Calculated properties

With r²SCAN+U, we obtain for MnTi2SbO8 (Cmmm) a net spin moment of 0.00 μB per atom.

Calculations on Ba24Sr5 (Cm) with DFT (r2SCAN) yield a net spin moment of 0.20 μB per atom.

Calculations on Fe3Al13 (R3c) with DFT (r2SCAN) yield a net spin moment of 0.00 μB per atom.

With r²SCAN+rVV10, we obtain for C8H18MnN16O6 (P-1) a net spin moment of 0.10 μB per atom.

Calculations on Na3LiTcO5 (P-1) with DFT (r2SCAN) yield a net spin moment of 0.00 μB per atom.

Calculations on Rb5CoO2Se (P4/mmm) with r²SCAN+rVV10 yield a net spin moment of 0.00 μB per atom.

With r²SCAN+rVV10, we obtain for Li2LaNpTe4 (P2/m) a net spin moment of 0.00 μB per atom.

With r²SCAN+rVV10, we obtain for BaRuSi (Cmcm) a net spin moment of 0.05 μB per atom.